Simulation summary

Compound & Case & Functional & Remark & Result \\
\hline
a free-standing (101) film of 12 cation layers cut from polar orthorhombic (Pca21) ZrO2 & polar axis c, with 1 × (OH⁻ added on the positive face and H⁺ added on the negative face) per 37 Å² cell & r2SCAN+rVV10 & not checked against measurements; rough, as the bare film leaves this phase & total-energy change per pair of compensating surface charges, relative to the bare film, with H2O consumed (negative if favored) -2.363 eV \\
substrate-free Hf0.5Zr0.5O2 film 6 cation layers thick, cut parallel to the (010) plane of the non-polar Pbcn crystal & indexed on a 4.9 × 5.7 × 5.2 Å cell, Hf and Zr in alternate planes, with 2 H2O taken up on each face per 26 Å² cell & r2SCAN+rVV10 & this method missed its lab check; the bare film is only metastable; it may have no barrier to the lower form; only metastable & adsorption energy per H2O relative to the bare film (negative if favorable) -1.366 eV \\
Pca2_1 HfO2 (101) slab in vacuum (8 cation layers) & polar axis c, with 3 H2O taken up on each face and 1 × (H⁺ taken off on the positive face and H⁺ added on the negative face) per 36 Å² cell & one-shot HSE06 on r2SCAN+rVV10 orbitals and geometries & not checked against measurements; the bare film is only metastable & reaction energy ΔE_rxn for H2O uptake (per cell, bare-film reference, negative if downhill) -9.073 eV \\